DFT results

HSE06 predicts that interstitial H near the interface of HfO2 on Ge(001) (7.0 Å into the Ge from interface 1, the upper (001) face of Ge against HfO2, bonded to 2 Ge at charge +1, bonded to 1 Ge at charge -1) (remark: one site in one model; a metastable level; this method missed its lab check) has a (+1/0) charge transition level above the Ge VBM of 0.50 eV, a trap level depth Ec − Et for the +1/0 transition, relative to Ec of germanium of 0.17 eV, an E(+1/0) − EV, with EV of amorphous HfO₂ of 2.30 eV, a thermodynamic transition level (+1/0), energy below the conduction band minimum of amorphous HfO₂ of 3.25 eV, a (0/-1) charge transition level above the Ge VBM of 0.17 eV and a trap level depth Ec − Et for the 0/-1 transition, relative to Ec of germanium of 0.50 eV.